Calculated properties

* a-SiO2 (4.1 OH/nm²), Cl atom (bonded to In; accepting an H bond from O) of intact adsorbed InCl3, adsorption density 0.69 nm⁻²: PBEsol ΔSCF on r2SCAN+rVV10 geometries (remark: its lab check passed, but had no case like this; one small patch, and a learned potential made the glass; the surface is metastable, as it has a lower form) Cl 2p3/2 BE (vs. E_vac of the adsorbate-free surface, one-point calibration to experiment) 204.96 eV
* hydroxylated m-HfO2(-111) with terminal and bridging OH coverages of 2.3 and 2.3 nm⁻², Cl atom (in Cl4Ta; bonded to Ta; one of 2 alike) of the adsorbed product of the step O-H* + TaCl5 → O-TaCl4* + HCl, adsorption density 0.76 nm⁻²: r2SCAN ΔSCF on r2SCAN+rVV10 geometries (remark: its lab check passed, but had no case like this; the product may have lower forms) Cl 2p3/2 BE (vs. E_vac of the adsorbate-free surface, one-point calibration to experiment) 203.63 eV
* clean Ru(0001), Cl atom (in Cl3OW; bonded to W) of reacted WOCl4 (split into Cl3OW (on Ru) and Cl (on Ru)), adsorption density 0.99 nm⁻²: r2SCAN ΔSCF on r2SCAN+rVV10 geometries (remark: its lab check passed, but had no case like this; other products may be lower) binding energy Eb of the chlorine 2p3/2 level with respect to the Fermi energy after calibration to one experimental line 198.46 eV
* clean Mo(110), Cl atom (in Cl3MoO; bonded to Mo, and to 2 Mo of the surface; one of 2 alike) of the adsorbed product of the step MoOCl4 → MoOCl3* + Cl*, adsorption density 0.89 nm⁻²: r2SCAN ΔSCF on r2SCAN+rVV10 geometries (remark: its lab check passed, but had no case like this; the product may have lower forms) binding energy Eb of the chlorine 2p3/2 level with respect to the Fermi energy after calibration to one experimental line 199.17 eV
* bare (0001) surface of α-Al2O3, Cl atom (bonded to Al of the surface) of reacted Cl2 (split into Cl (on O) and Cl (on Al)), adsorption density 0.73 nm⁻²: PBEsol ΔSCF on r2SCAN+rVV10 geometries (remark: its lab check passed, but had no case like this; other products may be lower) Cl 2p3/2 BE (vs. E_vac of the adsorbate-free surface, one-point calibration to experiment) 202.86 eV
* H-terminated Si(100)-(2×1) (one H per dimer atom), Cl atom (in Cl3Si; bonded to Si; one of 3 alike) of the adsorbed product of the step Si-H* + SiCl4 → Si-SiCl3* + HCl, adsorption density 0.85 nm⁻²: HSE06 ΔSCF on r2SCAN+rVV10 geometries (remark: its lab check passed, but had no case like this; the product may have lower forms) Cl 2p3/2 BE (vs. E_vac of the adsorbate-free surface, one-point calibration to experiment) 204.46 eV